1. free-standing (100) slab of tetragonal (P42/nmc) HfO2 with 7 cation layers, clean slab, indexed to a 3.6 × 3.6 × 5.2 Å bulk cell: r²SCAN+rVV10 (remark: not checked against measurements) surface energy γ (mean of both faces) 1.85 J/m^2, ΔE_tot w.r.t. the bulk P21/c phase 734.3 meV per cation, polymorph energy of the bulk from which the slab was cut, measured from the monoclinic (P21/c) bulk 127.8 meV per cation, magnitude of the vacuum-level offset between the two faces 0.00 eV
2. slab model of the orthorhombic Pbcn Hf0.5Zr0.5O2 (010) surface (free-standing, 5 cation layers), Miller indices referred to a 4.9 × 5.7 × 5.2 Å cell, alternating Hf and Zr planes, clean surface: r²SCAN on r²SCAN+rVV10 geometries (remark: not checked against measurements) surface energy γ (mean of both faces) 1.39 J/m^2, ΔE_tot w.r.t. the bulk P21/c phase 555.2 meV per cation, polymorph energy of the bulk from which the slab was cut, measured from the monoclinic (P21/c) bulk 107.4 meV per cation, magnitude of the vacuum-level offset between the two faces 0.23 eV
3. a free-standing (110) film of 16 cation layers cut from monoclinic (P21/c) ZrO2, bare: LDA on r²SCAN+rVV10 geometries (remark: not checked against measurements) surface energy γ (mean of both faces) 1.56 J/m^2, ΔE_tot w.r.t. the bulk P21/c phase 235.2 meV per cation, magnitude of the vacuum-level offset between the two faces 0.00 eV